DFT results

The etch step (*Ge)GeF3 + HCl(g) → *GeH + GeClF3(g) (HCl breaking the last Ge-Ge back bond; once the site has reacted with 2 F2) on Ge(111) whose top-layer Ge atoms each carry one F (surface area of 1.25 nm² per cell) was studied in r²SCAN+rVV10 (remark: an adsorbed atom starts beneath the surface; other bonds change too), where its difference in zero-point energy between the transition state and the adsorbed state (TS minus adsorbed) equals -0.09 eV, its zero-point energy correction to the transition-state energy, relative to the separated reactants equals -0.03 eV and its zero-point energy correction to the reaction energy, from separated reactants to separated products equals 0.01 eV.
Within r²SCAN+rVV10, the reaction O-Mn(EtCp)* + HCOOH → O-Mn(O2CH)* + EtCpH (co-reactant's ligand exchange; following O-H* + Mn(EtCp)2 → O-Mn(EtCp)* + EtCpH; the grafted Mn is bonded to one O and one OH of the surface) on α-cristobalite SiO<sub>2</sub>(101) with 4.9 single Si-OH groups per nm² (A = 1.63 nm² per surface cell) is found to have a ZPE shift of the forward reaction barrier, from the adsorbed state of -0.10 eV, a zero-point energy correction to the transition-state energy relative to the separated reactants of -0.10 eV, a zero-point energy correction to the adsorption energy before reaction of 0.00 eV and a zero-point energy correction to the reaction energy from the separated reactants to the separated products of 0.02 eV.
The ligand transfer F* + SOCl2 → Cl* + SOFCl, which hands Cl to a top Zr atom (originally bonded to 5 F and 3 O) on surface-fluorinated monoclinic ZrO<sub>2</sub>(-111) (F coverage: 18.0 atoms/nm²) (surface area of 1.33 nm² per cell) was studied in r²SCAN+rVV10 (remark: the saddle covers only part of the step; the saddle may be that of another motion; the starting site has a lower form; the surface is metastable, as it has a lower form), where its difference in zero-point energy between the transition state and the adsorbed state (TS minus adsorbed) equals 0.00 eV and its zero-point energy correction to the transition-state energy, relative to the separated reactants equals 0.03 eV.
Within r²SCAN+rVV10, the etch step (*Ge)2(*SiH)Ge• + CF4(g) → (*Ge)2(*SiH)GeF + CF3(g) (the dangling bond taking F from CF4) on H-covered Si<sub>0.5</sub>Ge<sub>0.5</sub>(100) surface (2×1, 1 H on each dimer atom) (simulation cell of 1.22 nm²) (remark: one random arrangement of the alloy) is found to have a zero-point energy term ΔZPE in the reaction barrier from the adsorbed state of -0.08 eV, a ZPE correction to the transition-state energy relative to the separated reactants of -0.07 eV, a ZPE correction to the reactant adsorption energy of 0.01 eV and a zero-point energy correction to the reaction energy from separated reactants to separated products of -0.07 eV.
The reaction AsH3(g) → AsH2* + H* (dissociative adsorption; AsH2 goes to the Ga atom and H to the Bi atom) at two bonded surface atoms (bare Ga and bare Bi) on clean GaAs(110) (1.35 nm² cell) was studied in r²SCAN+rVV10, where its ZPE shift of the forward reaction barrier, from the adsorbed state equals -0.10 eV, its zero-point energy correction to the transition-state energy relative to the separated reactants equals -0.03 eV, its zero-point energy correction to the adsorption energy before reaction equals 0.06 eV and its zero-point correction to ΔE<sub>rxn</sub>, from the separated reactants to the product equals 0.00 eV.
The reaction Zr(NEtMe)4 → Zr(NEtMe)3* + NEtMe* (dissociative adsorption) on bare α-Al2O3(0001) (in-plane supercell area of 1.37 nm²) was studied in r²SCAN+rVV10, where its vibrational zero-point contribution to the energy barrier from the adsorbed state equals -0.04 eV, its zero-point energy correction to the transition-state energy relative to the separated reactants equals 0.01 eV, its zero-point energy correction to the adsorption energy before reaction equals 0.04 eV and its zero-point-energy change from the separated reactants to the product equals 0.00 eV.
The etch step (*N)(*O)2Si(NH2) + HCl(g) → (*N)(*O)2SiCl + NH3(g) (HCl replacing NH2) on Si<sub>2</sub>N<sub>2</sub>O (amorphous, surface groups per nm²: 1.7 NH<sub>2</sub>, 3.4 OH, 3.4 NH) (Si site with initial bond lengths Si-O 1.63, 1.64 Å and Si-N 1.71, 1.72 Å, breaking the 1.71 Å bond, 1.18 nm² cell) was studied in r²SCAN+rVV10 (remark: a proton is already shared or passed in the adsorbed state; one patch of a glass that a learned potential made; one site of one small amorphous model; the saddle covers only a later part of the step; the surface is metastable, as it has a lower form), where its zero-point energy term ΔZPE in the reaction barrier from the adsorbed state equals 0.02 eV.
Within r²SCAN+rVV10, the reaction O-H* + BCl3 → O-BCl2* + HCl (first ligand exchange) on hydroxylated wurtzite ZnO(0001), with 5.6 bridging OH per nm² (in-plane supercell area of 1.08 nm²) (remark: other bonds change too; the polar slab has an unscreened field; the saddle may be that of another motion) is found to have a zero-point correction to the activation barrier (from an intermediate) of -0.15 eV and a zero-point energy correction to the transition-state energy relative to the separated reactants of -0.06 eV.
Within r²SCAN+rVV10, the ligand transfer O* + GeF4 → O-GeF3* + F*, which hands F to a top Mo atom (originally bonded to 6 O) on clean (010) facet of α-MoO<sub>3</sub> (surface area of 1.29 nm² per cell) (remark: the slab may be too thin) is found to have a difference in zero-point energy between the transition state and the adsorbed state (TS minus adsorbed) of 0.01 eV, a zero-point energy correction to the transition-state energy, relative to the separated reactants of 0.03 eV, a zero-point correction to the adsorption energy before reaction of 0.02 eV and a change in zero-point energy from the separated reactants to the product of 0.04 eV.
The etch step (*Si)3SiCl + H(g) → (*Si)2SiHCl + *Si• (H• breaking the Si-Si back bond) on Si(111) whose top-layer Si atoms each carry one Cl (surface area of 1.15 nm² per cell) was studied in r²SCAN+rVV10 (remark: the saddle may be that of another motion), where its difference in zero-point energy between the transition state and the adsorbed state (TS minus adsorbed) equals 0.02 eV and its zero-point energy correction to the transition-state energy, relative to the separated reactants equals 0.05 eV.
The etch step (*N)2(*NH)SiF + HF(g) + HF(g) → (*N)(*NH)SiF2 + *NH + HF(g) (HF breaking the Si-N back bond (to *N), with a second HF as the proton's relay) on β-Si<sub>3</sub>N<sub>4</sub>(0001) with surface densities of 6.0 NH<sub>2</sub>/nm² and 6.0 NH/nm² (surface area of 1.50 nm² per cell) was studied in r²SCAN+rVV10 (remark: the saddle covers only part of the step), where its difference in zero-point energy between the transition state and the adsorbed state (TS minus adsorbed) equals 0.00 eV and its zero-point energy correction to the transition-state energy, relative to the separated reactants equals 0.17 eV.
Within r²SCAN+rVV10, the reaction W(CO)5* → W(CO)4* + CO* (further dissociation; following W(CO)6 → W(CO)5* + CO*; the grafted W is bonded to three Co of the surface) on adsorbate-free Co(0001) (A = 0.84 nm² per surface cell) (remark: the saddle may be that of another motion) is found to have a ZPVE correction to the barrier height, referenced to the path's starting point of -0.01 eV.